Computed values

crystal  case  theory  r_Ni–Cl (bond cleaved in the reaction) [Å]  Ni-Cl Mayer bond order (bond broken by the reaction)  r_Si–I (bond cleaved in the reaction) [Å]  Si-I Mayer bond order (bond broken by the reaction)  d(Ni–I) for the bond formed by the reaction [Å]  bond order (Mayer) of the Ni–I bond formed on going from reactants to products
reactant complex of the gas-phase ligand exchange Ni(tmeda)Cl2 + SiH2I2 → Ni(tmeda)ClI + SiH2ClI  triplet; tmeda: tetramethylethylenediamine  ωB97X-V  2.24  0.76  2.43  1.11  3.58  0.08